Computed values

Formula, Case, Method, Remark, E(adsorbed products) − E(separated reactants) [eV]
clean (111) surface of copper, "reaction [C4H9O3P]H* + Hf(OtBu)4 → [C4H9O3P]Hf(OtBu)3* + tBuOH (Hf(OtBu)4 = tetrakis(tert-butoxo)hafnium) at a full inhibitor layer of butylphosphonic acid (bound by BuPO3H2 → PC4H10O3* + ½ H2; 5.4 per nm²), less one molecule per cell,, cell footprint 1.48 nm²", r2SCAN+rVV10, "not checked against measurements; a chelated product may be lower; a product has no bond to the surface, and might desorb; the reference layer relaxed to a lower form", 0.77